Task: estimate the rev-vdW-DF2//r²SCAN+rVV10 result for the etch step (*Ge)(*Si)SiCl2 → the surface without it + SiCl2(g) (SiCl2 leaving; once the site has reacted with 1 HCl) on Si0.5Ge0.5(100)(2×1) with one Cl per dimer atom (A = 1.22 nm² per surface cell) (remark: r2SCAN+rVV10 missed its lab check on desorption; includes the strain of a crowded layer; one random arrangement of the alloy; the product is barely a minimum).
Answer: desorption energy of the gaseous product 0.64 eV

Q: What does RPBE//PBE0-D3(BJ) give for the gas-phase reaction CH3CH(CH3)NCHCH3 → CH3CHCH2 + CH3CHNH (remark: not checked against measurements)?
A: The reaction enthalpy at 298 K is 59.4 kJ/mol.